Simulation summary

O vacancy holding one H in amorphous In-Ga oxide (In:Ga = 3:1), mean of the values at the individual sites by HSE06 (relaxed in HSE06) (remark: a learned potential made the glass; not checked against measurements; the RPA puts such levels lower in energy; leaves out sites that trap nothing, so probably too deep for the whole film; some of its traps are shallow in r2SCAN, and may ionise in a larger cell) => transition level (+/-) below Ec -0.91 eV, (+1/-1) charge transition level below the conduction band minimum, after any downhill hop in each charge state -1.16 eV
free pair of neutral manganese and cesium atoms, lowest potential curve found, separated-atom asymptote set to zero by scalar-relativistic CCSD(T) (remark: not checked against measurements; less sure, as one determinant describes the pair poorly) => interatomic potential at 1.6 Å 16.06 eV, interatomic potential at 1.8 Å 8.329 eV, interatomic potential at 2 Å 4.755 eV, interatomic potential at 2.2 Å 3.028 eV, interatomic potential at 2.4 Å 2.107 eV, interatomic potential at 2.6 Å 1.524 eV
β-gallium sesquioxide, defect pair of substitutional Be on the Ga site and substitutional S on the O site (Be(Ga)–S(O)), charge +3, at a 6-fold site of Ga and a 4-fold site of O, C1 but nearly Cs symmetry, local vibrational mode: the 3rd highest of 3 by PBEsol at r2SCAN's lattice (remark: its lab check passed, but had no case like this; the structure may be metastable in r2SCAN; may lie within the host's longitudinal optical band) => harmonic frequency 847 cm-1
interstitial N at an asymmetric Σ75 (3 -4 0)/(2 -11 10) GB in fcc Cu, 52.2°, site no. 3 of 90 in order of increasing energy from a machine-learning potential, 1.04 solutes per nm² by GGA-PBEsol (remark: not checked against measurements; may depend on the cell's size) => energy change on moving the solute from its most stable site in bulk Cu to this site (negative if bound) -0.70 eV
the aqueous equilibrium [Pb(H2O)6]²⁺ + C3H3N2⁻ ⇌ [Pb(C3H4N2)(OH)(H2O)2]⁺ + 3 H2O, ligand, in any protonation state: pyrazole by PBE0-D3(BJ)/SMD//B3LYP-D4 with 12 explicit outer waters (remark: the same calculation in ωB97M-V/SMD missed its lab check; the method's mean absolute error on like measurements is 2.2 log units) => log₁₀ K_bind (25 °C) 8.1
methylated amorphous SiO2 with 2.8 Si-CH3/nm² and 1.4 OH/nm² (model of SiOCH), reaction O-H* + MoO2Cl2 → O-MoO2Cl* + HCl at a full inhibitor layer of (dimethylamino)trimethylsilane (bound by SiMe3(NMe2) + H* → SiC3H9* + C2H7N; 0.7 per nm²), 10 Pa gas pressure, 1.45 nm² cell by transition-state theory on r2SCAN+rVV10 (remark: not checked against measurements; one patch of a glass that a learned potential made; the slab may have a lower form; with estimated vibrations) => Arrhenius activation energy at 400 °C, relative to the adsorbed state 0.98 eV, log10 of the first-order pre-exponential factor for reaction of the adsorbed species in s⁻¹ at 400 °C 12.5, log k (base 10, k in s⁻¹) for the surface reaction from the adsorbed state at 400 °C 5.2, log10 of the back-reaction rate constant in s⁻¹ at 400 °C 8.8, Ea,des of the gaseous product at 400 °C (Arrhenius) 0.26 eV, lg(A/s⁻¹), desorption of the gaseous product, T = 400 °C 14.9
gas-phase dissociative attachment (e + Al(SiH3) → SiH3 + Al⁻) by B2GP-PLYP-D3(BJ)//ωB97X-D3(BJ) (remark: not checked against measurements) => thermochemical onset at 0 K 2.08 eV
Ti-doped polar orthorhombic HfO2 (Pca2₁) with Ti on 6.25% of cation sites, on a (111) polar-phase template at -3% epitaxial strain, in its own energetically favored orientation, one Hf30Ti2O64 quasirandom configuration by LDA (remark: not checked against measurements) => energy above the polar Pca2_1 film -0.9 meV per formula unit
180° DW on (10-10) in wurtzite-type GaP, zigzag inversion domain boundary of IDB* type, (0001) biaxial strain of -3% by GGA-PBEsol (remark: not checked against measurements) => domain-wall migration barrier per unit area 591.9 mJ/m², ΔP (across the wall) 201.2 μC/cm²
WSi2 (space group I4/mmm), free-standing 1.19 nm thick (101) film, 12 atomic layers, both faces Si-terminated and cut 0.99 Å above the next W layer, 300 K, current along [1-1-1] by RPBE on rescaled r2SCAN geometries (remark: not checked against measurements) => width-normalised ballistic conductance for a chemical potential shift of -0.2 eV 7.72 G₀/nm, width-normalised ballistic conductance for a chemical potential shift of -0.1 eV 6.85 G₀/nm, width-normalised ballistic conductance for a chemical potential shift of +0.1 eV 5.67 G₀/nm, width-normalised ballistic conductance for a chemical potential shift of +0.2 eV 4.87 G₀/nm
splitting of adsorbed CO2 into adsorbed CO and one oxygen adatom on the nitrogen-terminated (10-11) plane of epsilon-phase TaN by RPBE//rev-vdW-DF2 => ETS − EIS, with the adsorbed reactant as initial state 0.12 eV, Ea,app (from the gas-phase reactant) -1.44 eV
gas-phase dissociative ionization e⁻ + MeSO3H → CH2SO2OH + H⁺ + 2 e⁻, parent molecule: methanesulfonic acid by CCSD(T)//ωB97X-D3(BJ) (remark: not checked against measurements) => thermochemical onset at 0 K 18.05 eV
IGZO (space group R3m, no. 160), substitutional Sb on the Zn site (Sb(Zn)) by DD-RSH-CAM (remark: the host's gap may be too wide) => transition level (3+/+) above Ev 3.55 eV, transition level (3+/+) below Ec 0.92 eV
cubic zinc-blende GaN with 25% of the cations substituted by B, 0 GPa, Ga36B12N48 quasirandom supercell, single configuration by r2SCAN+rVV10 => ECN(Ga) 4.0, mean Ga bond length 1.925 Å, ECN(B) 3.8, mean B bond length 1.630 Å, ECN(N) 3.2, mean N bond length 1.789 Å
N_O defect in a-In-Zn-O (In/Zn = 2/1), at an O site originally bonded to Zn at 1.87 Å, In at 2.04 Å, Zn at 2.05 Å by HSE (remark: a learned potential made the glass; not checked against measurements, and a related check on crystals missed; the RPA puts such levels lower in energy; one site in one model) => transition level (+/-) below Ec 0.16 eV
SiIN(C(CH3)(NCH(CH3)2))(CH(CH3)2) adsorbed on the Si-terminated CoSi2(111) surface by optB88-vdW//rev-vdW-DF2 (remark: the same calculation in rev-vdW-DF2 missed its lab check) => formation energy relative to CH4(g), NH3(g), SiH4(g), HI(g) and H2(g) 3.51 eV